the reaction Ru(chd)(CO)3* → Ru(cyclo[CH2CHCHCHCHCH])(CO)3* + H* on Ru(10-15) precovered with 11.8 H per nm² (1.69 nm² cell, chd: 1,3-cyclohexadiene) was studied in RPBE//rev-vdW-DF2, where its transition-state energy referenced to the vapor-phase reactant equals 1.61 eV.
Within RPBE//rev-vdW-DF2, the reaction Ir(C2H4)2(acac)* → Ir(CH3C(O)CC(CH3)O)(C2H4)2* + H* on Ir(211) precovered with 7.7 O per nm² (1.82 nm² cell, acac: acetylacetonate) is found to have a transition-state energy referenced to the vapor-phase reactant of 2.53 eV and a ΔEa,app (covered − clean), with gas-phase reference states of 2.42 eV.
Within RPBE//rev-vdW-DF2, the reaction Co(iPr-dad)2* → Co(CH3CH(CH3)NCHCNCH(CH3)CH3)(iPr-dad)* + H* on Si-terminated CoSi2(111) precovered with 16.1 Si per nm² (1.49 nm² cell, iPr-dad: 1,4-diisopropyl-1,4-diazabutadiene) (remark: the barrier may be too high, as the path starts above the reactants' lowest state) is found to have a transition-state energy referenced to the vapor-phase reactant of 1.67 eV.
Within optB88-vdW//rev-vdW-DF2, CH2CHCHCH2(ads) → CH2CHCCH2(ads) + H(ads) on Rh(211) at an O precoverage of 5.6 nm⁻² (1.07 nm² cell) (remark: the same calculation in rev-vdW-DF2 missed its lab check on clean surfaces' barriers; the layer rearranges into a higher form than its reference, and a lower one may exist; the search may have missed a lower arrangement of the layer; any barrier to entering the layer is left out) is found to have a transition-state energy referenced to the vapor-phase reactant of -0.89 eV.
Within optB88-vdW//rev-vdW-DF2, H abstraction from adsorbed AlH3(N(CH3)3) to give adsorbed AlH2(N(CH3)3) and adsorbed H on Mo(110) with 10.7 F nm⁻² preadsorbed (1.12 nm² cell) (remark: the same calculation in rev-vdW-DF2 missed its lab check on clean surfaces' barriers; the layer has a lower arrangement that the search missed; the layer rearranges into a higher form than its reference, and a lower one may exist) is found to have a transition-state energy referenced to the vapor-phase reactant of -3.11 eV and a ΔEa,app (covered − clean), with gas-phase reference states of 0.21 eV.